Calculated properties

At the HSE06 hybrid DFT level, an O vacancy close to the SiO2/GaN interface for the two polar orientations of GaN (depth 3.6 Å in a-SiO2 from interface 1 with the Ga face (0001) of GaN, site with 2 Si neighbours) (remark: one site in one model; a metastable level; a nearby site is lower; a lower state of another sort isn't counted; not converged with the cell's size; this method missed its lab check; includes rebonding) shows a vertical CTL from q = +1 to q = +2 with respect to the GaN VBM of 0.25 eV, an energy gained by relaxing the defect in charge state +2 from the geometry of charge state +1 of 2.35 eV and a ΔQ (+2/+1) of 12.7 amu^½ Å. According to HSE06 hybrid DFT, a Ga vacancy near the interface of Al2O3 on GaN(0001) (3.4 Å deep in GaN from interface 1, the Ga-polar (0001) face of GaN in contact with Al2O3, 4-fold N coordinated) (remark: one site in one model; the defect moves or rebonds away from this site; includes a wider rearrangement of the stack; not converged with the cell's size; this method missed its lab check) has a vertical CTL from q = +4 to q = +3 with respect to the GaN VBM of 1.37 eV, an energy gained by relaxing the defect in charge state +3 from the geometry of charge state +4 of 0.99 eV, a vertical CTL from q = +3 to q = +4 with respect to the GaN VBM of -0.34 eV, an energy gained by relaxing the defect in charge state +4 from the geometry of charge state +3 of 0.73 eV and a ΔQ (+4/+3) of 2.2 amu^½ Å. At the HSE06 hybrid DFT level, a N3≡Si• dangling bond near the Si3N4/GaN polar-face interfaces (1.0 Å into amorphous Si3N4 from interface 2 (N face, (000-1), of GaN)) (remark: one site in one model; this method missed its lab check; includes rebonding) shows a vertical CTL from q = 0 to q = +1 with respect to the GaN VBM of 1.07 eV, an energy gained by relaxing the defect in charge state +1 from the geometry of charge state 0 of 1.99 eV and a ΔQ (+1/0) of 8.2 amu^½ Å. At the HSE06 hybrid DFT level, interstitial H near the pseudomorphic Al0.25Ga0.75N/GaN(0001) interface (2.5 Å into the Al0.25Ga0.75N from interface 1, the Ga face, (0001), of GaN against Al0.25Ga0.75N, bonded to 1 N at charge +1, bonded to 3 Ga at charge -1) (remark: one site in one model; a metastable level; this method missed its lab check; includes rebonding) shows a vertical CTL from q = 0 to q = -1 with respect to the GaN VBM of 3.10 eV, an energy gained by relaxing the defect in charge state -1 from the geometry of charge state 0 of 1.19 eV, a vertical CTL from q = -1 to q = 0 with respect to the GaN VBM of 1.01 eV, an energy gained by relaxing the defect in charge state 0 from the geometry of charge state -1 of 0.90 eV and a ΔQ (0/-1) of 4.0 amu^½ Å.